Within HSE06, Cu5NiSn2 (#139) is found to have a K0 of 120 GPa.
Within MACE-MPA-0 (machine-learned potential), Nb4Ru2Mo3 (#164) is found to have a K0 of 267 GPa.
Within PET-MAD-S 1.6 (machine-learned potential), MgZrZnSn (#47) is found to have a K0 of 78 GPa.
Within PBEsol, SrCaBr2 (#166) is found to have a K0 of 14 GPa.
Within PET-MAD-S 1.6+D3(BJ) (machine-learned potential), Ca2ICl3 (#8) is found to have a K0 of 15 GPa.
PbHgS2 (Amm2) was studied in vdW-DF-C09, where its K0 equals 59 GPa.
Zr4TiZn (#123) was studied in PBEsol, where its K0 equals 103 GPa.
Within LDA, In4Ga2P3As3 (P3m1) is found to have a K0 of 68 GPa.
Within MACE-MPA-0 (machine-learned potential), MoW3Ir2Ni2 (#42) is found to have a K0 of 305 GPa.
Ti3NbN4 (#221) was studied in GAM, where its K0 equals 263 GPa.
GaAl6Sb7 (I-4m2) was studied in PBEsol, where its K0 equals 54 GPa.
Ti2TaMoC4 (P2/m) was studied in PBEsol, where its K0 equals 309 GPa.
Within PBEsol, Ba2SrAu (#123) is found to have a K0 of 19 GPa.
Au2InScSe3S (P1) was studied in PBEsol, where its K0 equals 37 GPa.
CoPdSi (#216) was studied in SOGGA, where its K0 equals 200 GPa.
BaSr3Zn4O8 (#6) was studied in PBEsol, where its K0 equals 102 GPa.
Within SevenNet-l3i5 (machine-learned potential), Ba2SrZn3O6 (#5) is found to have a K0 of 84 GPa.
Within rVV10, PbMnBr2I2 (#12) is found to have a K0 of 20 GPa.
Al8Si (#139) was studied in PET-MAD-S 1.6 (machine-learned potential), where its K0 equals 88 GPa.
Mg2Zn2STe3 (#8) was studied in MACE-MPA-0 (machine-learned potential), where its K0 equals 42 GPa.
LaLuCN2O2 (#156) was studied in SevenNet-l3i5 (machine-learned potential), where its K0 equals 114 GPa.
Within PET-OMAD-S (machine-learned potential), BaSrAg2Sb2 (#164) is found to have a K0 of 43 GPa.
Within PBEsol, Y4Te3SeF4 (#8) is found to have a K0 of 63 GPa.
Cd2HgSTe2 (#119) was studied in Stillinger-Weber (force field), where its K0 equals 47 GPa.
Within PET-OMat-S (machine-learned potential), Ba3Pt3Al2ZnIn3 (#8) is found to have a K0 of 48 GPa.
Rb4IrO4 (C2/m) was studied in PBEsol, where its K0 equals 29 GPa.
Hf2PdAg (P4/mmm) was studied in MACE-MPA-0 (machine-learned potential), where its K0 equals 125 GPa.
W3Mn (#225) was studied in PBEsol, where its K0 equals 277 GPa.
WAl2Cu (#123) was studied in EAM (force field) (remark: doubtful: it relaxed to a cell whose proportions differ from the given one's by over 8%), where its K0 equals 107 GPa.
Within PBEsol, BeAg2SnTe4 (#82) is found to have a K0 of 49 GPa.
Within MACE-MPA-0 (machine-learned potential), MgLa2ZrO6 (#12) is found to have a K0 of 127 GPa.
Within PBEsol, NbW2VC4 (#35) is found to have a K0 of 342 GPa.